First-principles data

With harmonic transition-state theory on RPBE//rev-vdW-DF2, we obtain for the reaction AlH(N(CH3)2)* → Al(N(CH3)2)* + H* on Al-terminated D023-ZrAl3(110) a log10(k1/s⁻¹), forward step, T = 200 °C of 6.2, a log10(k1/s⁻¹), forward step, T = 300 °C of 7.5, a log10(k1/s⁻¹), forward step, T = 400 °C of 8.3 and a log10 of the reverse reaction rate per site in s⁻¹ at unit coverages and 300 °C of 10.0. With binary-encounter-Bethe (BEB) theory on Hartree-Fock orbitals with an ωB97M-V threshold, we obtain for gaseous Ti(CF3)4 (name: tetrakis(trifluoromethyl)titanium) (remark: not checked against measurements; its ionization threshold is unsure) a σ_max (total electron-impact ionization) of 18.6 Å² and a position of the maximum in the electron ionisation cross-section of 126 eV. With HISS, we obtain for an O vacancy with added 2 H near the interface of amorphous HfO2 on amorphous InGa3Zn2O8 (1.4 Å into the amorphous InGa3Zn2O8 from interface 1) (remark: one site in one model; includes a wider rearrangement of the stack; a lower structure may be missing; the passivant doesn't stay bonded at the defect; not checked against measurements) a ΔE_pass relative to H2 molecules, EF at mid-gap of a-InGa3Zn2O8 (negative = exothermic) of -3.88 eV. Calculations on the reaction ZrCp(NMe2)3 → Zr(C5H5)(NMe2)2* + NMe2* (dissociative adsorption) on m-HfO2(-111) (clean) (1.31 nm² cell) with ωB97M-V//r2SCAN+rVV10 (remark: not checked against measurements) yield a reaction energy relative to the separated reactants of -3.68 eV. With r2SCAN ΔSCF, we obtain for N on S's site in zinc-blende ZnS (F-43m) (charge -1, atom: S with 4 Zn at 2.32 to 2.42 Å, 3.7 Å from the defect) (remark: such values missed their lab check, which had only other elements) a ΔBE(S 2p) vs. defect-free bulk of -0.48 eV, an initial-state term of ΔEB(S 2p) (defective minus perfect crystal) of -0.46 eV and a ΔEB(S 2p) due to final-state effects (vs. the pristine host) of -0.02 eV. With rev-vdW-DF2 on r2SCAN+rVV10 geometries, we obtain for an isolated Ar atom on free-standing pristine single-layer 1H-WSe2 (remark: r2SCAN+rVV10 missed its lab check on the few such cases measured; bonds of the sheet break open; new bonds form within the sheet; assumes that the spin changes freely; partly strain, at r2SCAN+rVV10's lattice constant) an activation barrier Ea for the physisorbed species to penetrate the sheet of 9.97 eV and an E(highest point of passage) − E(well inside the opening) of 0.134 eV. Calculations on B on Al's site next to Mg on Al's site in wurtzite AlN (P63mc) (charge +1, spin 1, about Cs symmetry, nucleus: N with 3 Al at 1.89 to 1.92 Å, with the most spin) with DFT-HSE06 yield a PAW-sphere p spin population of the atom of 0.514 electrons. With LAK on r2SCAN geometries, we obtain for an O atom (bonded to 2 In and 2 Zn; 2.45 Å from the defect) at an O vacancy holding one H (charge -1; as H on metal; the missing O was bonded to 4 In; nearest metals In at 2.0 Å, In at 2.0 Å, In at 2.5 Å, In at 2.5 Å and Zn at 3.4 Å) in amorphous multicomponent oxide with In, Ga and Zn cations in a mole ratio of 10:1:1 (remark: such values missed their lab check; a learned potential made the glass; it may ionize in a larger cell; metals trap two of the electrons, and in HSE06 such forms are almost never as stable as charge +1) a C_Q(¹⁷O) of -2.01 MHz. With ωB97M-V/C-PCM//B3LYP-D4, we obtain for Al-Sb bond breaking by H3PO4(aq) in AlSb modeled as an Al(OH)2(H2O)-SbH2 cluster (3 further explicit waters, etchant at 1 mol/L, an alternative to the lowest path found, a path on which the metal first binds the new group) (remark: this method missed its lab check; the metal has fewer neighbors than in many solids, so may react far more easily than its film; the metal may hold too few waters; ωB97M-V's barriers on metals are below measured ones) a Δ‡G at 25 °C (greatest increase from the reactants or any preceding local minimum) of 41.7 kJ/mol. Calculations on a C atom (in a molecule with no bond to the surface; bonded to H and 2 C; one of 5 alike) of intact adsorbed benzaldehyde on α-cristobalite SiO2(101) slab terminated by 2.4 Me3SiO and 2.4 OH groups per nm² of surface (coverage 0.61 per nm²) with HSE06 ΔSCF on r2SCAN+rVV10 geometries (remark: not checked against measurements; one of several forms of this termination; at best metastable, as a reacted form is lower) yield a core-level C 1s binding-energy shift (relative to C bonded to H and 2 C in gaseous benzaldehyde, a mean over 5 such atoms) of -0.51 eV. With DFT-r2SCAN, we obtain for a Ga atom (bonded to 4 O; 3.54 Å from the defect) at an O vacancy holding one H (charge +1; as H on metal; the missing O was bonded to 3 Ga; nearest metals Ga at 1.6 Å, Ga at 2.8 Å, Ga at 2.9 Å, In at 3.1 Å and Ga at 3.5 Å) in In-Ga-O in the amorphous phase (In:Ga at. ratio 1:2) (remark: not checked against measurements; a learned potential made the glass; without the cell's charged background, about 0.2 eV higher per unit of positive charge; with the core hole its sign may differ) an initial-state ΔBE(Ga 1s) vs. the Ga mean in the defect-free film of 0.17 eV and an initial-state Ga 1s core-level binding energy shift relative to the same atom in the defect-free structure of 0.02 eV. With harmonic transition-state theory on optB88-vdW//rev-vdW-DF2, we obtain for the decomposition step of surface-bound cyclic CCH(O)CH2CH2CHCHCH2CH2 to cyclic CCH(O)CH2CH2CCHCH2CH2 plus adsorbed H on Ir(100) (remark: the same calculation in rev-vdW-DF2 missed its lab check on barriers) a log10(k1/s⁻¹), forward step, T = 200 °C of 12.6, a log10(k1/s⁻¹), forward step, T = 300 °C of 12.7, a log10(k1/s⁻¹), forward step, T = 400 °C of 12.8 and a log10 of the reverse reaction rate per site in s⁻¹ at unit coverages and 300 °C of 7.0. With optB88-vdW on rev-vdW-DF2 geometries, we obtain for an ordered monolayer of the thiol C6H6S (R-SH → RS* + ½ H2, R = phenyl) on (110) face of bare niobium (remark: not checked against measurements; a small difference, which magnifies errors; at one density or more, a ring has leant over, and binds through its carbons) an incremental reaction energy per added molecule (3.72 → 4.34 nm⁻², negative if exothermic) of -2.4 eV. With PBE0-D3(BJ)//ωB97X-D3(BJ), we obtain for the gas-phase dissociative electron attachment e⁻ + NbCl5(OMe2) → NbCl4(OMe2) + Cl⁻ (remark: not checked against measurements) a thermochemical reaction threshold ΔE(0 K) of -0.68 eV. Calculations on a C atom (bonded to 3 H and Al, and to Al of the surface; one of 2 alike) of intact adsorbed AlMe2(OiPr) on bare α-Al2O3(0001) (coverage 0.73 per nm²) with PBEsol ΔSCF on r2SCAN+rVV10 geometries (remark: not checked against measurements; at best metastable, as a reacted form is lower) yield a C 1s photoelectron binding-energy shift ΔEb, taking C bonded to 3 H and Al in gaseous Me2Al(O-i-Pr) as zero of -0.08 eV. Calculations on the reaction Fe* + Cl* + CH4(g) → Fe(CH3)* + HCl(g) at a top Fe atom (originally bonded to 5 Cl) on FeCl2(10-14) (1.50 nm² cell) with RPBE//r2SCAN+rVV10 (remark: not checked against measurements; its electronic state is in doubt) yield a reaction energy of the ligand's uptake of 2.32 eV. Calculations on the reaction MoOCl3* → MoCl3* + O* on Mo(110) precovered with 14.3 Zn per nm² (1.12 nm² cell) with harmonic transition-state theory on optB88-vdW//rev-vdW-DF2 (remark: the same calculation in rev-vdW-DF2 missed its lab check on clean surfaces' barriers; may be too fast, as any rise to the separated fragments isn't counted) yield a log10(k1/s⁻¹), forward step, T = 200 °C of -4.6, a log10(k1/s⁻¹), forward step, T = 300 °C of -1.5, a log10(k1/s⁻¹), forward step, T = 400 °C of 0.6 and a log10 of the reactive sticking coefficient at 300 °C of -3.8. With rev-vdW-DF2//r2SCAN+rVV10, we obtain for the reaction GeCl2(g) → GeCl2* (addition to dangling bonds; the Ge atom bridges the two sites) at two bonded surface atoms (bare Ge and bare Ge) on Ge(110) surface with all other surface sites capped by H (1.36 nm² cell) (remark: not checked against measurements; one of the step's bonds has already formed) a precursor-state adsorption energy before reaction (negative = bound) of -0.76 eV. Calculations on adsorbed Si2H6 on fluorinated bixbyite-phase In2O3(111) with a bridging F density of 3.4 nm⁻² (coverage 0.56 per nm², intact) with r2SCAN+rVV10 (remark: at best metastable, as a reacted form is lower in r2SCAN+rVV10; a bond of the surface opens) yield a d_min(Si_ads-F_surf) of 1.81 Å, a largest change in Si-Si bond length on adsorption of 0.074 Å and a largest Δr(Si–H) upon adsorption of 0.050 Å. With r2SCAN+rVV10, we obtain for single Sr atom on suspended single-layer InSe with one V_Se in the top face (where it lands from above) (remark: this method missed its lab check) a height relative to the layer mid-plane (negative below) of 3.85 Å. Calculations on the reaction 3 Hf(N(CH3)2)3Cp(g) + 4 NH3(g) → Hf3N4(s) + 3 CpH(g) + 9/2 C2H4(g) + 9 HCN(g) + 18 H2(g) with optB88-vdW//rev-vdW-DF2 (remark: this method missed its lab check, putting depositions too far uphill) yield a reaction energy (electronic) of 20.77 eV, a thermodynamic driving force as ΔG of reaction at 200 °C, each gas at 1 bar of -1.80 eV, a thermodynamic driving force as ΔG of reaction at 300 °C, each gas at 1 bar of -5.50 eV and a thermodynamic driving force as ΔG of reaction at 400 °C, each gas at 1 bar of -9.22 eV. With one-shot HSE06 on r2SCAN+rVV10 orbitals and geometries, we obtain for a free-standing (110) film of 4 cation layers cut from rutile (P42/mnm) SnO2 (2×1 cell, with 4 HF taken up on each face per 43 Å² cell) (remark: not checked against measurements; some molecules are loosely bound and turn easily; sensitive to the arrangement of H) an ionization energy shift with respect to the bare film (referenced to the bulk band edge, average of both faces) of 0.57 eV. With PBEsol (partly with r2SCAN force constants) + T-matrix and Boltzmann transport, we obtain for Ni on the Ga site (Ni_Ga) in wurtzite GaN (charge -1, 2 unpaired electrons, no free-carrier scattering, averaged over directions) (remark: the same calculation in r2SCAN missed its lab check on dopants that give free carriers; the defect's scattering is probably a little low; leaves out scattering by the defect's spin or reorientation; from a small supercell, whose images affect the defect strongly; sensitive to a small gap between the defect's levels) a phonon thermal conductivity at 300 K and a defect density of 1 × 10¹⁷ cm⁻³ of 224 W m-1 K-1, a lattice thermal conductivity at 300 K for a defect concentration of 1 × 10¹⁸ cm⁻³ of 221 W m-1 K-1, a κph (T = 300 K, n_def = 1 × 10¹⁹ cm⁻³) of 194 W m-1 K-1, a phonon thermal conductivity at 300 K and a defect density of 1 × 10²⁰ cm⁻³ of 108 W m-1 K-1 and a lattice thermal conductivity at 300 K for a defect concentration of 1 × 10²¹ cm⁻³ of 35.3 W m-1 K-1. With r2SCAN on HSE06 geometries, we obtain for Ge on Ga's site next to interstitial O in beta-Ga2O3 (C2/m) (charge 0, spin 1/2, on the Ga site with 4 O at a mean 1.84 Å, about C1 symmetry, nucleus: Ga with 6 O at 1.93 to 2.07 Å, 2.89 Å from the atom with the most spin) (remark: this charge is never the stable one; the isotropic part lacks core polarization; in a test radical the isotropic part was over 25% off the all-electron value) a ⁶⁹Ga isotropic hyperfine coupling of -25.1 MHz and a b(⁶⁹Ga) (axial hf term, A∥ = a + 2b) of -0.68 MHz.